Calculated properties

With rev-vdW-DF2, we obtain for a neutral S-on-Se antisite (site 1 of 4) in Hf2TiS2Se4 (P3m1) (36-atom cell) a N(E) within ~0.4 eV of E_F of 0.201 states/eV per atom.

Calculations on Sc2Ir (Fd-3m) with GGA-PBEsol yield a N(E) within ~0.4 eV of E_F of 0.795 states/eV per atom.

With mBEEF, we obtain for a neutral missing Ti atom in C5 Nb1 Ta2 Ti2 (R3̄m) (cell size N_atoms = 40) a N(E) within ~0.4 eV of E_F of 0.268 states/eV per atom.

Calculations on a neutral Ti vacancy in TiRhP (P31m) (27-atom cell) with GGA-PBEsol yield a N(E) within ~0.4 eV of E_F of 0.742 states/eV per atom.

Calculations on a neutral Sr-on-Pt antisite defect (4-fold site) in Pd1 Pt3 Si4 Sr2 (P4̄m2) (cell size N_atoms = 30) with HISS yield a N(E) within ~0.4 eV of E_F of 0.339 states/eV per atom.

Calculations on a neutral Si-on-Cu antisite in ScCu2Si (Cmcm) (32-atom cell) with HISS yield a N(E) within ~0.4 eV of E_F of 0.226 states/eV per atom.

Calculations on Au substituting for Pd (site 3 of 3) in La2Pd4GaAs3 (C222) (1 in 12) with r²SCAN+D3(BJ)-ATM yield a N(E) within ~0.4 eV of E_F of 0.425 states/eV per atom.

With r²SCAN, we obtain for Ti2PtSi2 (P4/mbm) a N(E) within ~0.4 eV of E_F of 0.562 states/eV per atom.

With r²SCAN, we obtain for the neutral Ni self-interstitial in Ni6 P2 Sr1 (P4/mmm) (cell size N_atoms = 36) a N(E) within ~0.4 eV of E_F of 0.889 states/eV per atom, a spin polarization near the Fermi level of -27.45 % and a largest single-site spin moment (m_max) of 0.867 μ_B.

With rev-vdW-DF2, we obtain for Sb replacing S (site 4 of 7) in Nb1 S7 Se1 W3 (Cm) (1 of 14 replaced) a N(E) within ~0.4 eV of E_F of 0.286 states/eV per atom.

With DFT-LDA, we obtain for V2Sn2SSe7 (Cm) a N(E) within ~0.4 eV of E_F of 0.660 states/eV per atom, a spin polarization near the Fermi level of 35.02 % and a largest single-site spin moment (m_max) of 0.772 μ_B.

With HSE12s, we obtain for In substituting for Zn (next to 4 Ag and 8 Zn) in Ag4Zn5 (I4/mmm) (1 in 15) a N(E) within ~0.4 eV of E_F of 0.212 states/eV per atom.

Calculations on a neutral missing Si atom in Hf1 Ni9 Si2 (P4/mmm) (cell size N_atoms = 48) with GGA-PBEsol yield a N(E) within ~0.4 eV of E_F of 0.768 states/eV per atom.

Calculations on S replacing O (2-fold site) in Cu2 Ir1 O5 (C2/c) (1 of 30 replaced) with r²SCAN yield a N(E) within ~0.4 eV of E_F of 0.629 states/eV per atom.

With r²SCAN+D3(BJ), we obtain for In1 Pd2 Sr1 (R3̄m) a N(E) within ~0.4 eV of E_F of 0.452 states/eV per atom.

With HISS, we obtain for Sr3NbTi2O9 (P-3m1) a N(E) within ~0.4 eV of E_F of 0.165 states/eV per atom.

With r²SCAN, we obtain for a neutral Pd interstitial in Hf2PdNi3Al2 (P3m1) (32-atom cell) a N(E) within ~0.4 eV of E_F of 0.508 states/eV per atom.

With GGA-PBEsol, we obtain for a neutral Zr-on-Mg antisite defect (next to 5 Au, 4 Mg and 4 Zr) in Au2 Mg3 Zr1 (Pmc2₁) (cell size N_atoms = 24) a N(E) within ~0.4 eV of E_F of 0.590 states/eV per atom.

With r²SCAN, we obtain for Mo7 Nb9 (Pm3̄m) a N(E) within ~0.4 eV of E_F of 0.750 states/eV per atom.

Calculations on tantalum disulfide (TaS₂) (R3̄m) with rev-vdW-DF2 yield a N(E) within ~0.4 eV of E_F of 0.455 states/eV per atom.

With TASK, we obtain for Au1 Nb6 Ru1 (Pm3̄) a N(E) within ~0.4 eV of E_F of 0.716 states/eV per atom.

With HSE, we obtain for a neutral missing Rh atom (next to 4 Mg, 6 Rh and 4 Ti) in Mg1 Rh3 Ti2 (P4/mmm) (cell size N_atoms = 24) a N(E) within ~0.4 eV of E_F of 0.458 states/eV per atom.

Calculations on Cu5 Pd1 (Cmmm) with GGA-PBEsol yield a N(E) within ~0.4 eV of E_F of 0.314 states/eV per atom.

Calculations on B1 C1 Cr4 (Fdd2) with MVS yield a N(E) within ~0.4 eV of E_F of 0.767 states/eV per atom.

Calculations on Te substituting for P in ZrIrP (Pnma) (1 in 8) with r²SCAN yield a N(E) within ~0.4 eV of E_F of 0.308 states/eV per atom.

Calculations on a neutral Rh-on-Ga antisite defect (site 3 of 3) in Ca2 Ga4 Ni1 Rh3 (P4̄m2) (cell size N_atoms = 30) with r²SCAN yield a N(E) within ~0.4 eV of E_F of 0.468 states/eV per atom.

With WC, we obtain for N5 Ta3 V2 (P6̄m2) a N(E) within ~0.4 eV of E_F of 0.136 states/eV per atom.

Calculations on Cu2 Zn1 Zr1 (Fm3̄m) with rMS-RPBEl yield a N(E) within ~0.4 eV of E_F of 0.365 states/eV per atom.

With PBEsol+D3(BJ), we obtain for Au2 Ga2 In1 (P6₃/mmc) a N(E) within ~0.4 eV of E_F of 0.328 states/eV per atom.

Calculations on a neutral missing Se atom (next to 3 Ni) in a sheet of Ir1 Ni3 Se8 (cell size N_atoms = 36) with GGA-PBEsol yield a N(E) within ~0.4 eV of E_F of 0.539 states/eV per atom.

With r²SCAN, we obtain for Cd substituting for In in Ag7In (Fm-3m) (1 in 4) a N(E) within ~0.4 eV of E_F of 0.245 states/eV per atom.

With r²SCAN, we obtain for Sn substituting for In (9-fold site) in La3NiIn5 (P31m) (1 in 15) a N(E) within ~0.4 eV of E_F of 0.504 states/eV per atom.